{"compound": "Hf₃VGa₂N₂", "space_group": "#156", "method": "r2SCAN", "logarithmic volume derivative of the magnetic moment": 1.93, "bulk modulus (K) [GPa]": 164}
{"compound": "Sc₅GeSe₅", "space_group": "#12", "method": "r2SCAN", "real relative permittivity (n² − k²) at 633 nm": 7.7, "ε2 at 633 nm": 7.2}
{"compound": "Tl2ReBr2Cl4", "space_group": "I4/mmm", "method": "r2SCAN+rVV10", "Vzz(Tl) [×10²¹ V/m²]": 3.51, "asymmetry parameter of the electric field gradient at Tl": 0.00, "Vzz(Re) [×10²¹ V/m²]": 8.97, "asymmetry parameter of the electric field gradient at Re": 0.00, "absolute value of the nuclear quadrupole coupling constant of rhenium [MHz]": 421, "max. NQR freq. (Re) [MHz]": 126}
{"compound": "In₈Ga₂Bi", "space_group": "#12", "method": "r2SCAN", "average QTAIM atomic volume of In [Å³]": 26.0, "average QTAIM atomic volume of Ga [Å³]": 21.5, "average QTAIM atomic volume of Bi [Å³]": 33.6}